Computed values

3C-SiC (F-43m, cubic), point defect Ni_i, +1 charge state with 1 unpaired e⁻
functional: HSE06
d(Ni–Si) for the 5th–6th nearest Si atoms among those neighbouring Ni or its original site: 2.36 angstrom
radial force constant for the 5th to 6th shortest Ni–Si contacts (counting Si atoms neighbouring Ni or its unrelaxed site): 4.2 eV/Å²